DFT results

formula; symmetry; case; method; remark; result
ZrRh; Pnma, orthorhombic; antimony dissolved at low concentration; DFT (r2SCAN); "it replaces Rh; with a chemical potential of -1.72 eV for the replaced atom"; heat of solution with respect to the pure elemental solute -0.56 eV
Cu₂HfTe₂S; C2/m, monoclinic; Te-site vacancy, site 4i at 0.07 0 0.79; r2SCAN with HSE06 band edges; further charges may be stable; "trap level E_t − E_v (+/0) 0.00 eV; trap depth E_c − E_t (+/0) 0.40 eV"
β-gallia; C2/m, monoclinic; F–Ge defect pair (F_O–Ge_Ga); hybrid DFT (HSE06); -; "trap level E_t − E_v (2+/0) 3.68 eV; trap depth E_c − E_t (2+/0) 0.50 eV"
Sr₆Pt(CN₂)₂N₃(1 1 0) surface; P2₁2₁2, orthorhombic; Sr-terminated, with N, Sr, N and N beneath; DFT (r2SCAN); -; work function 2.06 eV
2H-tungsten diselenide; -; P–Ta defect pair (P_Se–Ta_W); DFT (r2SCAN); -; "trap level E_t − E_v (0/-) 0.12 eV; trap level E_t − E_v (-/2-) 0.51 eV"
Cu₂MgSnTe₄; I-4, tetragonal; Mg-on-Sn antisite, in the growth that favours it most; r2SCAN+rVV10 with HSE06 band edges; further charges may be stable; formation energy for E_F in the middle of the band gap 1.10 eV
erbium pyrogermanate (Er₂Ge₂O₇); P4₁2₁2, tetragonal; F substitutional on O, site 8b at 0.03 0.08 0.87, in the growth that favours it most; r2SCAN with HSE06 band edges; -; formation energy for E_F in the middle of the band gap 0.39 eV
ZnHfN₂(1 0 0) surface; I4₁/amd, tetragonal; ZnHfN₂-terminated, with ZnHfN₂ beneath, from the bulk band edges; DFT (r2SCAN); -; valence band maximum below the vacuum level 4.18 eV
Cd₂GeP₄; Pnma, orthorhombic; -; r2SCAN with HSE06 band edges; -; "p-type pinning energy E_pin(p) − E_VBM -0.37 eV; n-type doping limit (E_CBM − E_F) 0.14 eV"
Ba₂YAlO₅(1 0 0) surface; P2₁/c, monoclinic; O-terminated, with Ba beneath; DFT (r2SCAN); -; O surface-atom displacement along the outward normal, referenced to the slab center 0.36 Å
tristrontium tungstate (Sr₃WO₆); R-3, rhombohedral; O-site vacancy, site 18f at 0.03 0.18 0.41; hybrid DFT (HSE06); further charges may be stable; "trap level E_t − E_v (2+/+) 3.49 eV; trap depth E_c − E_t (2+/+) 1.25 eV; trap level E_t − E_v (+/0) 4.09 eV; trap depth E_c − E_t (+/0) 0.64 eV"
La₅V₂O₁₂(1 0 0) surface; C2, monoclinic; terminated by 2 La, with 4 O beneath, from the bulk band edges; hybrid DFT (HSE06); -; valence band maximum below the vacuum level 3.51 eV